Q: What does r²SCAN give for substitutional W_Si at the coincidence-site interface of C54-structure TiSi2(001) with bcc-Ta(110) (most stable site, one solute atom per 1.18 nm², matched at 6:15 surface cells, rotated by 10.7°, Ta strained by 1.6% and 0.2%, with a the shortest axis and c the longest) (remark: an idealized interface, with no sites tried inside the Ta)?
A: The minimum W-Si distance from the solute is 2.48 Å, the minimum W-Ta distance from the solute is 2.72 Å, the minimum W-Ti distance from the solute is 2.87 Å, the Bader charge of solute W is -0.28 e and the Voronoi polyhedral volume of the W solute atom is 15.5 Å3.